First-principles data

Formula, Case, Method, Remark, "k_ion (Maxwellian electrons, kBT = 2 eV) [m³/s]", "k_ion (Maxwellian electrons, kBT = 3 eV) [m³/s]", "k_ion (Maxwellian electrons, kBT = 5 eV) [m³/s]", "k_ion (Maxwellian electrons, kBT = 10 eV) [m³/s]"
gaseous MoCl2Br2, name: dibromodichloromolybdenum, binary-encounter-Bethe (BEB) theory on G0W0 levels//ωB97X-D3(BJ), not checked against measurements, 5.5e-16, 4.7e-15, 3.1e-14, 1.5e-13
gaseous CrO2(OH)(OtBu), name: (tert-butoxo)(hydroxo)dioxochromium, binary-encounter-Bethe (BEB) theory on Hartree-Fock orbitals with an ωB97M-V threshold, not checked against measurements; its ionization threshold is unsure, 1.3e-16, 1.6e-15, 1.4e-14, 9.3e-14
gaseous MeCHO, name: acetaldehyde, binary-encounter-Bethe (BEB) theory on G0W0 levels//ωB97X-D3(BJ), not checked against measurements, 8.2e-17, 8e-16, 6.3e-15, 3.8e-14
gaseous LaCl2(OMe), name: dichloro(methoxo)lanthanum, binary-encounter-Bethe (BEB) theory on G0W0 levels//ωB97X-D3(BJ), not checked against measurements, 4.8e-16, 4.1e-15, 2.6e-14, 1.3e-13
gaseous GeMe3(NiPr2), name: (diisopropylamino)trimethylgermane, binary-encounter-Bethe (BEB) theory on Hartree-Fock orbitals with an ωB97M-V threshold, not checked against measurements, 8.5e-16, 5.9e-15, 3.7e-14, 2e-13
gaseous HNO, name: nitroxyl, binary-encounter-Bethe (BEB) theory on G0W0 levels//ωB97X-D3(BJ), not checked against measurements, 5.7e-17, 4.8e-16, 3.4e-15, 2e-14
gaseous BMe, name: methylboron, binary-encounter-Bethe (BEB) theory on G0W0 levels//ωB97X-D3(BJ), not checked against measurements, 2.8e-16, 1.8e-15, 9.5e-15, 4.3e-14
gaseous Mo(tBu)Cl5, name: (tert-butyl)pentachloromolybdenum, binary-encounter-Bethe (BEB) theory on G0W0 levels//ωB97X-D3(BJ), not checked against measurements, 8.5e-16, 7.3e-15, 4.9e-14, 2.5e-13